Simulation summary

crystal, case, theory, remark, result
otherwise bare GaN(10-10), "reaction CH3* + H* → CH4(g) (recombinative desorption) at two bonded surface atoms (In-CH3 and N-H), 1.32 nm² cell", RPBE//r2SCAN+rVV10, not checked against measurements, "reaction energy with products at infinite separation 1.41 eV; reaction energy to the adsorbed products, before desorption 1.49 eV; product desorption energy -0.08 eV"
AlN (10-10) facet with one Al–NH2 bond per top Al and one N–H bond per top N, "reaction N-AlCl2* + NH3 + NH3 → N-AlCl(NH2)* + NH3·HCl (co-reactant's ligand exchange; following N-H* + AlCl3 → N-AlCl2* + HCl; the grafted Al is bonded to one N and two NH2 of the surface), 0.93 nm² cell", rev-vdW-DF2//r2SCAN+rVV10, not checked against measurements; other bonds change too, "net energy change for adsorption plus surface reaction, starting from separated reactants and excluding product desorption -0.46 eV"
the reaction HfH(NH2)* → HfH* + NH2* on Hf/N-terminated HfN(100), -, r2SCAN+rVV10//rev-vdW-DF2, this method puts whole depositions too far uphill, reaction energy for separately adsorbed reactants and products 1.24 eV
a-La2Si2O7, "reaction La-O + H2S → La-SH + H-O of one molecule with one La-O bond, at one 2.41 Å bond picked for a low transition state, with the attacked La bonded to 7 O, and the leaving O to 1 Si and 2 La at angles of 97° and 121° to the bond", rev-vdW-DF2 on r2SCAN+rVV10 geometries, the same calculation in r2SCAN+rVV10 missed its lab check on reaction energies; a learned potential made the glass; other bonds change too; the search is unsure in glasses with a metal; the attacked bond doesn't fully break, E(product) − E(empty glass) − E(free molecule) -0.59 eV
Ge(111) covered by 1 ML F (one per top Ge atom), "etch step (*Ge)2GeF2 + F(g) → (*Ge)GeF3 + *Ge• (F• breaking the Ge-Ge back bond; once the site has reacted with 1 F2), 1.25 nm² cell", RPBE//r2SCAN+rVV10, not checked against measurements; an adsorbed atom starts beneath the surface; its electronic state is in doubt, reaction energy from the separated reactants to the product -3.10 eV
the reaction CH2* → CH* + H* on Si-terminated MnP-type RhSi(011) (axes b < a < c) precovered with 12.6 Si per nm², 1.58 nm² cell, rev-vdW-DF2, not checked against measurements; the search may have missed a lower arrangement of the layer, reaction energy for separately adsorbed reactants and products -0.41 eV
a-WO3, "reaction W-O + HBr → W-Br + H-O of one molecule with one W-O bond, at one 1.7 Å bond picked for a low transition state, with the attacked W bonded to 4 O, and the leaving O to 1 W", PBE0-D3(BJ) on r2SCAN+rVV10 geometries, "the same calculation in r2SCAN+rVV10 missed its lab check on reaction energies; a learned potential made the glass; other bonds change too; its cells are open ones, with large voids; the search is unsure in glasses with a metal; the molecule splits at another bond first; the attacked bond doesn't fully break", E(product) − E(empty glass) − E(free molecule) -1.21 eV
the reaction SiFI3* → SiFI2* + I* on Co/Si-terminated CoSi2(110), -, optB88-vdW//rev-vdW-DF2, not checked against measurements, reaction energy for separately adsorbed reactants and products -1.39 eV